DFT results

crystal, symmetry, functional, density of states within about 0.2 eV of the Fermi level [states/eV per atom]
Hf3Pb, "Pm-3n, No. 223", HSE03, 1.005
RbSiO, "I4/mmm, No. 139", DFT (LDA), 0.175